{"compound": "adsorbate-free Si(100) with buckled Si-Si dimers in a p(2×2) arrangement", "system": "surface Si atom (bonded to 3 Si, and to O of the adsorbate; 0.5 Å below the adsorbate-free surface's top heavy atom) beside intact adsorbed H2O2, at a coverage of 0.85/nm²", "method": "PBEsol ΔSCF on r2SCAN+rVV10 geometries", "remark": "at best metastable, as a reacted form is lower", "Si 2p3/2 XPS peak position on a binding-energy scale zeroed at the adsorbate-free surface's vacuum level and calibrated with one measured line [eV]": 105.20, "Si 2p3/2 core-level shift with respect to the substrate line [eV]": 0.86}
{"compound": "α-cristobalite SiO₂(101) surface with 4.9 single silanol groups per nm²", "system": "Si atom (in C6H16NSi; bonded to N and 2 C, and to O of the surface) of the adsorbed product of the step O-H* + SiMe3(NEt2) → O-SiMe2(NEt2)* + CH4, at a coverage of 0.61/nm²", "method": "PBEsol ΔSCF on r2SCAN+rVV10 geometries", "remark": "its lab check passed, but had no case like this; the product may have lower forms", "Si 2p3/2 XPS peak position on a binding-energy scale zeroed at the adsorbate-free surface's vacuum level and calibrated with one measured line [eV]": 106.84, "Si 2p3/2 core-level shift with respect to the substrate line [eV]": -1.56}